ZrW2 (Fd-3m), -2.4% biaxial strain in the (001) plane by PW91 -> lowest optical phonon at the zone centre (negative if imaginary) 132.6 cm⁻¹
LaRu3Pb2 (P6/mmm, no. 191) by PET-OMat-S (machine-learned potential) -> lowest optical phonon at the zone centre (negative if imaginary) -91.14 cm⁻¹
CdHg2Zn2S5 (Imm2) by PET-MAD-S 1.6 (machine-learned potential) -> lowest optical phonon at the zone centre (negative if imaginary) 24.15 cm⁻¹
BiAlPAs (P3m1, no. 156) by PBE -> lowest optical phonon at the zone centre (negative if imaginary) 41.94 cm⁻¹
WSnS4 (I-4) by MACE-MPA-0 (machine-learned potential) -> lowest optical phonon at the zone centre (negative if imaginary) -32.40 cm⁻¹
ScPbPBr2 (P-6m2, no. 187), external pressure of 4.5 GPa by LDA -> lowest optical phonon at the zone centre (negative if imaginary) -171.6 cm⁻¹
CaWO3 (Pm-3m) by r2SCAN -> lowest optical phonon at the zone centre (negative if imaginary) -55.01 cm⁻¹
1T-palladium ditelluride, external pressure of 6 GPa by PBE -> lowest optical phonon at the zone centre (negative if imaginary) 82.07 cm⁻¹
ScCuTe2 (P3m1), -1% uniaxial strain along [11-20] by PBE -> lowest optical phonon at the zone centre (negative if imaginary) 66.03 cm⁻¹
elemental silicon (Si) (C2/m, no. 12), uniaxially strained by +1.2% along [100] by GFN1-xTB (tight binding) -> lowest optical phonon at the zone centre (negative if imaginary) 89.54 cm⁻¹
L10 NiFe (P4/mmm, no. 123), uniaxially strained by -1.5% along [001] by PBE -> lowest optical phonon at the zone centre (negative if imaginary) 207.5 cm⁻¹
zinc tin nitride (ZnSnN2) (R-3m, no. 166), keeping the ZnGeN2 lattice by PBEsol -> lowest optical phonon at the zone centre (negative if imaginary) 151.9 cm⁻¹
Zn3SeTe2 (P3m1, no. 156) by Stillinger-Weber (force field) -> lowest optical phonon at the zone centre (negative if imaginary) 54.90 cm⁻¹
NbW (Cmmm), -1.5% uniaxial strain along [010] by PET-OMat-S (machine-learned potential) -> lowest optical phonon at the zone centre (negative if imaginary) 147.1 cm⁻¹
W2MoN3 (P-6m2, no. 187) by SevenNet-l3i5 (machine-learned potential) -> lowest optical phonon at the zone centre (negative if imaginary) 58.86 cm⁻¹
MgCd2Se3 (I-4m2, no. 119) by PBE -> lowest optical phonon at the zone centre (negative if imaginary) 41.13 cm⁻¹
In2GaAs3 (I-4m2), +2.4% biaxial strain in the (001) plane by PET-OMat-S (machine-learned potential) -> lowest optical phonon at the zone centre (negative if imaginary) 51.86 cm⁻¹
B2 ScRu (Pm-3m, no. 221), uniaxially strained by -1.5% along [110] by PBEsol -> lowest optical phonon at the zone centre (negative if imaginary) 216.9 cm⁻¹
zirconium(IV) oxide (ZrO2) (P42/nmc, no. 137) by PBEsol -> lowest optical phonon at the zone centre (negative if imaginary) 118.0 cm⁻¹
Mo6SbSe8 (R-3, no. 148) by PET-OMAD-S (machine-learned potential) -> lowest optical phonon at the zone centre (negative if imaginary) 48.21 cm⁻¹
LiS (P63/mmc) by PBEsol -> lowest optical phonon at the zone centre (negative if imaginary) 53.42 cm⁻¹
Al2Ag3In3 (P-6m2, no. 187) by PET-MAD-S 1.6 (machine-learned potential) -> lowest optical phonon at the zone centre (negative if imaginary) -29.72 cm⁻¹
ZnCd3S2Se2 (P3m1, no. 156) by PBEsol -> lowest optical phonon at the zone centre (negative if imaginary) 29.86 cm⁻¹
AlIn3NSb3 (R3m) by PBEsol -> lowest optical phonon at the zone centre (negative if imaginary) 34.98 cm⁻¹
CdMnS2 (I-42d, no. 122) by SevenNet-0 (machine-learned potential) -> lowest optical phonon at the zone centre (negative if imaginary) 64.67 cm⁻¹
GaAlPSb (R3m, no. 160) by PBEsol -> lowest optical phonon at the zone centre (negative if imaginary) 66.29 cm⁻¹
1T-SnSe2 (P-3m1), +2% uniaxial strain along [1-100] by rev-vdW-DF2 -> lowest optical phonon at the zone centre (negative if imaginary) 121.2 cm⁻¹
EuAlGe (P-6m2, no. 187) by MACE-MPA-0 (machine-learned potential) -> lowest optical phonon at the zone centre (negative if imaginary) -41.61 cm⁻¹
YLuSi2O7 (C2), at 6 GPa by PBEsol -> lowest optical phonon at the zone centre (negative if imaginary) 97.12 cm⁻¹, mean electronic relative permittivity 3.328, long-wavelength refractive index (mean over directions) 1.824
Ag3Zn3Sn2 (Pmm2, no. 25) by PET-MAD-S 1.6 (machine-learned potential) (remark: doubtful: it relaxed to a cell whose proportions differ from the given one's by over 8%) -> lowest optical phonon at the zone centre (negative if imaginary) 25.51 cm⁻¹
Cd3PAs (Cmme, no. 67) by PET-OMAD-S (machine-learned potential) -> lowest optical phonon at the zone centre (negative if imaginary) -57.86 cm⁻¹
TaMoN2 (C2/m, no. 12) by PET-MAD-S 1.6 (machine-learned potential) -> lowest optical phonon at the zone centre (negative if imaginary) 92.87 cm⁻¹